compound  system  functional  remark  height h of P above the top atoms of the bare surface [angstrom]  shortest d(P–Al) [angstrom]  shortest d(P–Ti) [angstrom]  net Bader charge of P [e]
TS for inward diffusion of P at Al-terminated Al3Ti(110)  P coverage 1.4 × 10¹⁴ cm⁻², lowest-energy adsorption site ↔ lowest-energy subsurface site no deeper than 2.15 Å  rev-vdW-DF2  the saddle leads to a state with a displaced host atom  -1.09  2.30  2.68  -2.52